Calculated properties

Al3As2Sb (P3m1) | LDA | conduction-band effective mass: 0.19 m₀
K2Zn6O7 (P42/mnm) | r²SCAN | conduction-band effective mass: 0.27 m₀
Al5GaN6 (P4/mmm), cell parameters taken from Al5InN6 | LDA | conduction-band effective mass: 0.46 m₀
NaNbO2S (P4/mmm), under 5 GPa | BLYP (remark: doubtful) | conduction-band effective mass: 0.23 m₀
ZrSn2GeSi2N8 (Pm), -4.5% uniaxial strain along [001], other dimensions held | PBE | conduction-band effective mass: 0.30 m₀
MgZn7S6Se2 (P3m1) | PBEsol+D3(BJ) | conduction-band effective mass: 0.15 m₀
ordered Ge1.5Si1.5N4 (Cc) | LDA | conduction-band effective mass: 0.44 m₀
ordered W0.5Mo0.5SeTe (P-6m2), (0001) biaxial strain, ε = -0.5% | rev-vdW-DF2 | conduction-band effective mass: 0.45 m₀
ordered Ga0.75Al0.25Sb (Pmm2), -0.75% [010] uniaxial strain | PBEsol (remark: doubtful: the gap is so narrow that the bands may be inverted) | conduction-band effective mass: 0.02 m₀
Al4PAs3 (Cm), on the lattice of Ga4PAs3 | AM05 (remark: doubtful) | conduction-band effective mass: 0.32 m₀
ordered In1.5Al0.5BN3 (Cm), under 5 GPa | SCAN | conduction-band effective mass: 0.24 m₀
dihydrogen monoxide (P42nm) | LDA | conduction-band effective mass: 0.42 m₀
In8Se5S3 (P3m1) | PBE+D3 | conduction-band effective mass: 0.11 m₀
CsInNb2O7 (P4/mmm) | r²SCAN | conduction-band effective mass: 0.74 m₀
ordered SrHf0.5Zr0.5O3 (P4/mbm), biaxially strained by +2.4% in the (001) plane, cell otherwise fixed | PBE | conduction-band effective mass: 0.65 m₀
ordered Mg0.5Cd0.25Zn0.25O (Pm) | PBE | conduction-band effective mass: 0.22 m₀